+0.5%-strained GaIn3As3P by HSE with spin-orbit coupling, exact exchange interpolated by composition -> height of the lowest X or L valley 0.547 eV
calculated Ga3InSb4 structure by HSE with spin-orbit coupling, exact exchange interpolated by composition -> height of the lowest X or L valley 0.348 eV
calculated In2PSb structure by HSE with spin-orbit coupling, exact exchange interpolated by composition -> height of the lowest X or L valley 0.595 eV